DFT results

A randomly mixed alloy of Hf(O0.9375Se0.0625)2 (P2_1/c, No. 14) was studied in hybrid DFT (HSE06), where its calculated band gap equals 3.91 eV.